Computed values

At the VASP (HSE06 single points, Freysoldt) level, three-coordinate N next to Nb in the HfO2 layer of a HfO2 (2.75 nm)/SiO2 (1 nm) gate stack shows a base-10 logarithm of the threshold voltage drift in millivolts of -0.535, a log₁₀ of the gate current density Jg in A/cm² of -1.80 and a log₁₀ RTN (µV) of 2.09.